{"compound": "SrBi2S4", "space_group": "Cmcm", "system": "arsenic replacing sulfur (As_{S}) (next to 4 Bi), x_As = 4.17%", "method": "PBEsol", "net spin moment of the cell [μB]": 1, "largest spin moment on one atom [μB]": 0.484}
{"compound": "Zr3RuRh2", "space_group": "P-3m1", "system": "hafnium replacing zirconium (Hf_{Zr}) (next to 5 Rh and 3 Ru), 1 out of 18", "method": "r2SCAN", "lattice constant a [Å]": 4.631, "lattice constant c [Å]": 5.659, "mean distance from the doped site to its 8 nearest neighbours [Å]": 2.811, "change in volume per atom [%]": -0.132}
{"compound": "V3Pd2", "space_group": "I4/mmm", "system": "neutral missing vanadium atom (Va_{V}) (8-fold site), 25-atom simulation cell", "method": "HSEsol", "density of states within about 0.4 eV of the Fermi level [states/eV per atom]": 0.595}
{"compound": "CaLa2ZrO6", "space_group": "P21/c", "system": "(010) slab, 9.0 Å thick film", "method": "r2SCAN", "electron affinity [eV]": 1.78}
{"compound": "TaW3Se5Te3", "space_group": "P3m1", "system": "arsenic replacing selenium (As_{Se}) (site 1 of 5), 1 out of 15", "method": "r2SCAN+rVV10", "lattice constant a [Å]": 3.431, "lattice constant c [Å]": 26.73, "mean distance from the doped site to its 3 nearest neighbours [Å]": 2.523, "change in volume per atom [%]": -0.441}
{"compound": "Li4SO3H4", "space_group": "Pm", "method": "AK13", "hole mass (harmonic mean over directions) [m_e]": 2.027}
{"compound": "FePd4Co3Pt", "space_group": "Cm", "method": "r2SCAN", "density of states within about 0.4 eV of the Fermi level [states/eV per atom]": 0.696, "spin polarisation near the Fermi level [%]": -65.98, "largest spin moment on one atom [μB]": 3.319}
{"compound": "ordered Hf2Ge0.5Si0.5", "space_group": "P4/mcc", "system": "vanadium replacing hafnium, 1 out of 16", "method": "HSE06", "density of states within about 0.4 eV of the Fermi level [states/eV per atom]": 0.307}
{"compound": "Pd2PtZn2O8", "space_group": "C2/m", "method": "PBEsol", "remark": "doubtful", "hole mass (harmonic mean over directions) [m_e]": 2.950}
{"compound": "TaVO5", "space_group": "P4/n", "system": "(100) slab, 10.2 Å thick film", "method": "PBEsol", "mean distance to the nearest neighbour [Å]": 1.739, "distance between the film's outermost nuclei [Å]": 9.393, "shortest distance between two atoms [Å]": 1.577}
{"compound": "Y2AsSb", "system": "(11-20) film, about 8 Å thick (on the ordered crystal's own axes), with Lu for the outermost Y", "method": "PBEsol", "work function [eV]": 4.08}
{"compound": "SrMoNiP2", "space_group": "I-4m2", "system": "(100) slab, 7.8 Å thick film", "method": "HSE06", "remark": "doubtful: a missing or small moment may come from starting with too little spin, or none", "density of states within about 0.2 eV of the Fermi level [states/eV per atom]": 0.331}
{"compound": "Bi3Sb3Se4S2Te3", "space_group": "P1", "method": "r2SCAN+D3(BJ)", "computed band gap [eV]": 0.82}
{"compound": "HfNiGe2", "space_group": "P4/nmm", "method": "HSE06", "remark": "doubtful: it includes the strain energy of another functional's geometry", "formation energy [eV per atom]": -0.53}
{"compound": "TaRuAu", "space_group": "I4mm", "method": "PET-OMAD-S (machine-learned potential)", "volume [Å³ per atom]": 16.0}
{"compound": "G-phase Ti6Co7Al16", "system": "zinc replacing cobalt (Zn_{Co}) (site 1 of 2), 1 out of 7", "method": "r2SCAN", "substitution energy [eV]": 1.24}